Q: What does HSE give for As1 Ba2 Bi1 Pb1 (Cmc21, no. 36) (on the lattice of Ba2HgAsBi)?
A: The calculated Eg is 0.23 eV.

Task: estimate the PET-OMat-S (machine-learned potential) result for Ru3 V5 (P4/mmm, no. 123) (+2.25% biaxial strain in the (001) plane).
Answer: atomic volume 13.8 Å³ per atom

Task: estimate the WC result for C2 Hf3 S2 Sc1 (P3m1, no. 156) (remark: doubtful: it includes the strain energy of another functional's geometry).
Answer: formation energy -1.45 eV/atom

Task: estimate the evGW0@r²SCAN result for Al3 As3 In1 N1 (Pmm2, no. 25).
Answer: calculated Eg^dir 1.149 eV

Q: What does HLE16 give for MgSb4Te7 (P-3m1)?
A: The calculated Eg is 0.63 eV.

Task: estimate the TPSSh result for strontium dioxide (SrO2) (Pnma, no. 62) (-1.6% biaxial strain in the (001) plane).
Answer: R at 589 nm 6.601 %, refractive index at 589 nm 1.692, imaginary part of the refractive index at 589 nm 0.000, refractive index at 193 nm 1.841 and imaginary part of the refractive index at 193 nm 0.154

Task: estimate the GGA-PBEsol result for Cr6 O1 (P-31m, no. 162).
Answer: lowest zone-center optical phonon frequency (negative if imaginary) 113.7 1/cm

Q: What does r²SCAN give for C18H10F2N2Se4 (P-1, no. 2) (remark: doubtful: it includes the strain energy of another functional's geometry)?
A: The formation energy is -0.08 eV/atom.

Q: What does HSE06+D3 give for krypton (Kr) (P63/mmc, no. 194) (+1% uniaxial strain along [1-100])?
A: The calculated Eg is 8.64 eV.
As measured, unstrained Kr (solid) has a band gap of 11.6 eV (ionization to conduction band bottom).

Q: What does HSE give for Hg3 Ni6 Ta1 V2 (Cmmm, no. 65)?
A: The bulk elastic modulus is 160 GPa.

Q: What does GGA-PBEsol give for Ba2 Cr1 O6 U1 (Fm-3m, no. 225)?
A: The formation energy is -2.97 eV/atom.

Q: What does HISS+SOC give for Al1 Mo8 Ni1 Ti2 (P-1, no. 2)?
A: The D(E) averaged from about 0.4 eV below to about 0.4 eV above EF is 0.649 states/eV per atom.